[r2SCAN meta-GGA] Se2Si (P6222): average electron effective mass = 0.20 mₑ
[GGA-PBEsol] NaLiAl2O4 (C2/m), +2.4% shear strain between [001] and [010]: lowest zone-center optical phonon frequency (negative if imaginary) = 175.4 cm^-1
[GGA-PBEsol] Na6O8SiW (P2), (100) biaxial strain, ε = -0.5%: volume per atom = 11.6 Å³ per atom
[r2SCAN meta-GGA] ordered Ga0.5Al0.5Sb (P3m1): Debye temperature from elastic wave velocities = 280.5 K
[r2SCAN meta-GGA] Nb2O10TaV (Pm), at a pressure of 3 GPa: maximum first-shell Ta–neighbour separation r_max = 2.152 angstrom, volume change = -5.080 %
[GGA-PBEsol] ordered InAs0.5Sb0.5 (P3m1): volume per atom = 31.4 Å³ per atom
[PBE+D3(BJ)] CdI2-type HfSe2, shear strain of +1.5% between the [11-20] and [0001] directions (remark: without LO-TO splitting): maximum zone-center phonon frequency (no LO-TO splitting) = 219 cm^-1
[r2SCAN meta-GGA] L10-ordered GaMn: net magnetic moment μ = 1.42 μB per atom
[GGA-PBEsol] GeN4Si2 (Pm), at a pressure of 5 GPa: maximum first-shell N–neighbour separation r_max = 1.835 angstrom, volume change = -2.137 %
[HSE06@PBE] MgS (P63mc), (0001) biaxial strain, ε = -3%: computed minimum direct energy gap = 4.528 eV
[HSE06 hybrid DFT] Ruddlesden–Popper FFeO3Sr2: highest spin magnetic moment among all atomic sites = 4.172 Bohr magnetons
[PET-OMat-S (machine-learned potential)] MnP-type FeP (Pnma), +4.5% biaxial strain in the (001) plane: strain energy Es = 48.27 meV/atom, mean in-plane normal stress in the tension-positive convention = 13.67 GPa
[r2SCAN+rVV10] Al2NP (P3m1): computed bandgap energy = 0.18 eV
[DFT-LDA] MoTe4Ti (P-6m2) (remark: doubtful: it includes the strain energy of another functional's geometry): E_form = -0.40 eV atom⁻¹
[GFN1-xTB (tight binding)] ordered Ge0.1875Si0.8125 (Cm), [100] axis strained uniaxially by -1%: reciprocal of the direction-averaged inverse hole effective mass = 0.265 mₑ, strain energy Es = 0.949 meV/atom, tension-positive uniaxial stress = -1.351 GPa
[r2SCAN+rVV10] NbSe3TeTi (P3m1), (0001) biaxial strain, ε = +0.75%: volume per atom = 23.6 Å³ per atom